Calculated properties

Rb3TaSe2Po2 (space group Fmm2), (110) surface, 12.7 Å film / HSE12 / computed band gap 2.51 eV
orthorhombic Ca-Sc-Ni-Al compound CaScNi2Al4 (space group Amm2), (0 1 0) surface plane, 10.0 Å film / HISS / computed band gap 0.00 eV
orthorhombic magnesium vanadium oxide MgVO3 (space group Cmcm) / PBEsol+SOC / computed band gap 0.89 eV
tetragonal titanium platinum silicide Ti2PtSi2 (space group P4/mbm) / GAM / computed band gap 0.00 eV
MgZnO2 (space group Pna21) / PBEsol+D3 / computed band gap 2.14 eV; vs lab value: Mg0.5Zn0.5O (alloy): band gap 4.5 eV (film, metastable solid solution)
trigonal SnCaTeO6 (space group P312) / HSE / computed band gap 4.69 eV
orthorhombic Rh-Sn compound Rh5Sn (space group Cmmm), (0 1 0) surface plane, 17.4 Å film / GGA-PBEsol / computed band gap 0.00 eV
monoclinic Gd2OS2 (space group P21/c), (0 1 0) surface plane, 10.4 Å film / HSE / computed band gap 3.00 eV
tetragonal AuFrI2Cl (space group I4/mmm), (1 0 0) surface plane, 16.2 Å film / HSE / computed band gap 1.71 eV
tetragonal Mg-Cu-Zn compound MgCu2Zn4 (space group I4/mmm) / HSE / computed band gap 0.00 eV
AuCu2Zn (space group I-4m2), (100) surface, 7.5 Å film / GGA-PBEsol / computed band gap 0.00 eV
orthorhombic Ta-Nb-Mo compound TaNb2Mo3 (space group Amm2), (1 1 0) surface plane, 7.8 Å film / optB88-vdW / computed band gap 0.00 eV
hexagonal hafnium zirconium niobium nitride Hf2ZrNbN4 (space group P-6m2) / HISS / computed band gap 0.00 eV
orthorhombic Ti-Bi compound TiBi2 (space group Fddd), (0 1 0) surface plane, 7.6 Å film / HISS / computed band gap 0.00 eV
CoGe2, (100) film, about 7 Å thick, with Pt for the outermost Co / r²SCAN / computed band gap 0.00 eV
Na3VBr6 (space group C2), (100) surface, 10.1 Å film / HSE (remark: doubtful: the cells may differ in a second way, such as a distortion that only some of them made, so their differences needn't come from the stated change) / computed band gap 1.90 eV
tetragonal Ti-Pt-In compound Ti2Pt2In (space group P4/mbm) / HSEsol / computed band gap 0.00 eV
orthorhombic V3AsN (space group Cmcm), (1 1 0) surface plane, 8.8 Å film / HSE / computed band gap 0.00 eV; vs lab value: bulk V3AsN (filled Re3B type, Cmcm): band gap 0 eV (a metal, no gap)
rhombohedral calcium niobium oxide CaNbO3 (space group R-3m) / vdW-DF-C09 / computed band gap 0.00 eV
tetragonal Ru-Pt-Ni-Al compound Ru2PtNiAl4 (space group P4/mmm), (1 1 0) surface plane, 10.6 Å film / HSE / computed band gap 0.00 eV
V-Mo compound VMo2, slab cut parallel to the (010) plane, about 11 Å thick ({110} on the underlying cubic axes), with Cr for the outermost V / HSE / computed band gap 0.00 eV
NbMo (space group Fd-3m), (110) surface, 9.0 Å film / HISS / computed band gap 0.00 eV
trigonal Ca3STe2 (space group P-3m1), (11-20) surface plane, 4.3 Å film / r²SCAN / computed band gap 2.89 eV
Sc6FeZn5 (space group Immm), (001) surface, 20.6 Å film / HSE / computed band gap 0.00 eV